Simulation summary

We ran GGA-PBEsol on alpha-AlF₃ (space group R-3c, no. 167) and found that its shear modulus (Hill average) is 62.52 GPa, its Young's modulus (Hill average) is 123.8 GPa, its elastic constant C11 is 110.1 GPa, its elastic constant C12 is -41.46 GPa and its elastic constant C13 is 28.78 GPa.